## [Ga(C2H8N2)(OH)(H2O)3]2+ in water, octahedral, singlet, ligand bound by 2 amine N; ligand, in any protonation state: ethylenediamine
B3LYP-D4/C-PCM with no outer waters results
bond distance between the gallium centre and the ligand's amine N atom: 2.066 Å
d(Ga–OH): 1.860 Å
minimum Ga–O(H2O) bond distance: 2.103 Å
largest Ga–Ow bond distance: 2.110 Å

## unsupported ultrathin film of rutile-phase TiO2 (P42/mnm) consisting of 4 cation planes parallel to (110), 2×1 surface unit cell, area 38 Å², H2O adsorbed on both sides, 1 on each
LDA on r2SCAN+rVV10 geometries results
remark: not checked against measurements; sensitive to the arrangement of H
magnitude of the vacuum potential step across the slab: 0.01 eV

## gas-phase DEA channel TiCl3(NH2) + e⁻ → TiCl3⁻ + NH2
r2SCAN-D4//ωB97X-D3(BJ) results
remark: not checked against measurements
thermodynamic energy threshold E_thr at 0 K: 1.66 eV

## clean copper (111) surface, reaction RuO4 → RuO4* (between the inhibitors) at a full inhibitor layer of benzotriazole (bound by benzotriazole → C6H4N3* + ½ H2; 4.7 per nm²), less one molecule per cell,, cell footprint 1.48 nm², gas pressure set to 10 Pa
transition-state theory on optB88-vdW//r2SCAN+rVV10 results
remark: not checked against measurements; from a constrained structure, not a true saddle; the adsorbed precursor is ionized, so this holds only at about one per cell; the inhibitors move aside, over an unknown barrier; the top may be a constrained point on the way into the layer; with estimated vibrations
Arrhenius activation energy at 250 °C, relative to the adsorbed state: 0.26 eV
log10 k_fwd (k_fwd in s⁻¹, adsorbed reactant) at 250 °C: 9.5

## interstitial Ni atom in OSG (SiCOH) with two methyl groups per three Si atoms, EF = (E_VBM + E_CBM)/2
HSE06 on r2SCAN geometries results
remark: not checked against measurements; the glass is a bond-switching model; a higher charge may be more stable
stable charge state q: 1 e

## bare Cu(111) versus amorphous SiO2 with 4.1 OH per nm², initial uptake of dichlorobis(cyclopentadienyl)hafnium after the inhibitor (dimethylamino)trimethylsilane (100 Pa; a layer with a one-molecule gap in each cell wherever it stays), precursor at 10 Pa
transition-state theory on rev-vdW-DF2//r2SCAN+rVV10 (no better than guessing on published processes) results
remark: this method missed its lab check on sticking probabilities; first steps on ideal surfaces, not a film's selectivity; one patch of a glass that a learned potential made; the limits are for a further step that takes 1 s or no time; the reference surface relaxed to a lower form; the slab has a lower form; this approach missed its lab check on selectivity; uptake on Cu(111) may be too high; uptake on SiO2 may be too high
lower limit of log_10[R_uptake(Cu(111))/R_uptake(SiO2)] at 150 °C: 5.1
lower limit of log_10[R_uptake(Cu(111))/R_uptake(SiO2)] at 250 °C: 2.8
log10(uptake rate on Cu(111) / uptake rate on SiO2) at 150 °C, upper limit: 12.1
log10(uptake rate on Cu(111) / uptake rate on SiO2) at 250 °C, upper limit: 9.9

## isolated slab with 8 metal-atom layers built from bulk ferroelectric Pca21 Hf0.5Zr0.5O2 in the (001) orientation, polar axis along c, alternating Hf and Zr planes, 1 OH⁻ adsorbed on the positive surface and 1 H⁺ on the negative surface per 26 Å² cell
r2SCAN+rVV10 results
remark: not checked against measurements
average bond length d_avg of O coordinated to 2 metal atoms at the surface with positive polarization charge: 2.00 Å
mean Bader charge qB of μ_2-O at the surface on the positive side of the polarization: -1.29 e
average bond length d_avg of O coordinated to 4 metal atoms at the surface with positive polarization charge: 2.21 Å
mean Bader charge qB of μ_4-O at the surface on the positive side of the polarization: -1.36 e
avg. OH–cation bond length (CN 2, positive polar face): 2.24 Å
average net Bader charge of 2-fold cation-coordinated OH at the positive polar surface: -0.71 e

## H at an interstitial site in amorphous In-Ga-Zn oxide (In:Ga:Zn = 1:1:2 at. ratio), number of atoms: 162, sample index: 3, Fermi level: CBM, reference: ½H2
HISS results
remark: a learned potential made the glass; not checked against measurements
defect formation energy at the lowest-energy site, q = +1: -0.48 eV
energy of formation at the most favourable site (charge -1, only the hydride included at -1): 0.54 eV

## HfCl4 on the bare NiAl(110) surface, undissociated, 1.08 molecules/nm²
r2SCAN+rVV10 results
remark: this method missed its lab check
adsorption energy, defined as E(adsorbate/surface) − E(surface) − E(free adsorbate): -1.55 eV

## reaction Ta((CH3)3CN)(N(CH3)2)3* → Ta((CH3)3CN)(CH3NCH2)(N(CH3)2)2* + H* on N-terminated ε-TaN(10-11)
r2SCAN+rVV10//rev-vdW-DF2 results
remark: this method puts whole depositions too far uphill
ΔE_rxn (species adsorbed separately): -1.01 eV

## HfOF2 in amorphous form, reaction Hf(CH3)2* + F* + CH4(g) → Hf(CH3)3* + HF(g) at a top Hf atom (originally bonded to 6 F), 1.39 nm² surface cell
ωB97M-V//r2SCAN+rVV10 results
remark: not checked against measurements; one site of one small amorphous model
ΔE_rxn for the ligand-uptake step: 2.64 eV

## beta-Si3N4, boron-hydrogen pair (B_Si–H_i), charge -1, spin 1/2, about C1 symmetry, nucleus: H with 3 N at 2.35 to 2.50 Å and 2 Si at 2.57 to 2.63 Å, part of the defect and with the most spin
HSE results
remark: this charge is never the stable one
¹H principal hyperfine coupling constant (smallest in magnitude): 1353 MHz
¹H A-tensor principal component of second-largest magnitude: 1355 MHz
¹H A-tensor principal component of greatest magnitude: 1358 MHz